Computed values

compound, system, method, remark, lower limit of log10 of the uptake rate on Mo(110) over that on SiO2 (150 °C), upper limit of log10 of the uptake rate on Mo(110) over that on SiO2 (150 °C)
bare Mo(110) versus amorphous SiO2 with 4.1 OH per nm², "initial uptake of Mo(C6H6)2 after the inhibitor acetic acid (100 Pa; a full layer wherever it stays), precursor at 10 Pa", transition-state theory on optB88-vdW//r2SCAN+rVV10 (no better than guessing on published processes), "r2SCAN+rVV10 missed its lab check on sticking probabilities; first steps on ideal surfaces, not a film's selectivity; one patch of a glass that a learned potential made; the limits are for a further step that takes 1 s or no time; the slab has a lower form; this approach missed its lab check on selectivity; uptake on SiO2 is rough", -0.6, 16.3